Computed values

DFT-PBEsol run on Ti2CN (Pmmn, No. 59), point defect H_{i}⁰, 32-atom cell, μ_i = μ_i(pure element) finished: defect formation energy = 1.31 eV
DFT-PBE run on Sc5InN6 (P2/m, No. 10), point defect Va_{N}⁰ (site 4 of 4), 24-atom cell, μ_i = μ_i(pure element) finished: defect formation energy = 3.64 eV
DFT (LDA) run on 2H-WSe2 (P63/mmc, No. 194), point defect Va_{W}⁰, W-rich limit, 24-atom supercell (remark: doubtful: it includes the strain energy of another functional's geometry) finished: defect formation energy = 5.03 eV
DFT-PBEsol run on SnGeSTe (R3m, No. 160), point defect S_{Te}⁰, 28-atom cell, μ_i = μ_i(pure element) finished: defect formation energy = -0.21 eV
DFT-r2SCAN run on In7AlAs6Sb2 (Pm, No. 6), point defect Va_{In}⁰ (site 1 of 7), 32-atom cell, μ_i = μ_i(pure element) finished: defect formation energy = 3.53 eV
DFT-PBEsol run on InAlO3 (R3c, No. 161), point defect Va_{In}⁰, 40-atom cell, μ_i = μ_i(pure element) (remark: doubtful: it includes the strain energy of another functional's geometry) finished: defect formation energy = 8.25 eV
SevenNet-l3i5 (machine-learned potential) run on Hf2S2TeSe (P3m1, No. 156), point defect Se_{Te}⁰ (site 1 of 2), 36-atom cell, μ_i = μ_i(pure element) (remark: doubtful: it includes the strain energy of another functional's geometry) finished: defect formation energy = -0.91 eV
PET-MAD-S 1.6 (machine-learned potential) run on NbTi3Si4 (Pmmm, No. 47), point defect Va_{Si}⁰ (site 1 of 2), +1% biaxial epitaxial strain on (001) (ordered-phase indexing), 32-atom simulation cell, elemental phases as reference finished: defect formation energy = 1.40 eV